Simulation summary

[r2SCAN] CaLa2Rh2 in P4/mbm: C_abs/V of a small sphere in water (400–700 nm) = 14 μm²/μm³, C_abs/V of a small sphere in water (700–1350 nm) = 4.3 μm²/μm³
[r2SCAN] Ca3Zn2In9 in Immm: C_abs/V of a small sphere in water (400–700 nm) = 11 μm²/μm³, C_abs/V of a small sphere in water (700–1350 nm) = 3.7 μm²/μm³
[r2SCAN] Ba2Pt4CuSb3 in P-4m2: C_abs/V of a small sphere in water (400–700 nm) = 21 μm²/μm³, C_abs/V of a small sphere in water (700–1350 nm) = 8.5 μm²/μm³
[r2SCAN] Mg2RhSi2 in C2/m: C_abs/V of a small sphere in water (400–700 nm) = 15 μm²/μm³, C_abs/V of a small sphere in water (700–1350 nm) = 6.3 μm²/μm³